DFT results

tetragonal intermetallic Mn$_7$Fe (space group I4/mmm)
functional: DFT-PBEsol
ρ$_{calc}$: 8.681 g/cm³
mean nearest-neighbour distance: 2.450 Å
unit cell dimension a: 3.498 Å
c-axis lattice parameter: 13.77 Å
mean bond length between the Fe site and its 12 nearest neighbours: 2.459 Å